{"formula": "monoclinic (P21/c) ZrO2 with S on 6.25% of the anion sites", "case": "stress-free, Zr32O60S4 cell", "xc": "DFT (r2SCAN)", "εr^S (static, mean)": 22.9, "lowest principal static dielectric constant at constant strain": 19.1, "second-largest principal static permittivity at constant strain": 23.9, "maximum principal value of the clamped static dielectric tensor (constant strain)": 25.8}
{"formula": "HfO2, tetragonal, S.G. P42/nmc, cation sites 3.12% Lu and 3.12% Ta", "case": "stress-free, one quasi-random Hf30LuTaO64 cell", "xc": "DFT-LDA", "remark": "the same calculation in r2SCAN+rVV10 missed its lab check; the cell is held, and may deform if free; functionals disagree widely", "εr^S (static, mean)": 62.7, "lowest principal static dielectric constant at constant strain": 18.9, "second-largest principal static permittivity at constant strain": 81.1, "maximum principal value of the clamped static dielectric tensor (constant strain)": 88.2}
{"formula": "monoclinic (P21/c) ZrO2 with Y on 12.5% of the cation sites and compensating vacancies on 3.12% of the O sites, with the dopants filling adjacent cation planes in turn, normal to the polar phase's a axis", "case": "stress-free, Zr28Y4O62 cell", "xc": "hybrid DFT (HSE06)", "εr^S (static, mean)": 18.8, "average high-frequency dielectric constant ε∞": 4.36, "lowest principal static dielectric constant at constant strain": 16.0, "second-largest principal static permittivity at constant strain": 19.4, "maximum principal value of the clamped static dielectric tensor (constant strain)": 20.8}
{"formula": "ZrO2, tetragonal, S.G. P42/nmc, cation sites 6.25% Al and 6.25% Ta", "case": "clamped to the polar phase's (001) plane at 0% biaxial strain, in its own lowest orientation, one quasi-random Zr28Al2Ta2O64 cell", "xc": "r²SCAN+rVV10", "remark": "this method missed its lab check; the tetragonal cell is distorted, and is tetragonal only on average", "εr^S (static, mean)": 38.4, "static εzz at fixed strain, z along the film normal and the fourfold axis normal to z": 47.6, "lowest principal static dielectric constant at constant strain": 18.4, "second-largest principal static permittivity at constant strain": 44.7, "maximum principal value of the clamped static dielectric tensor (constant strain)": 52.2}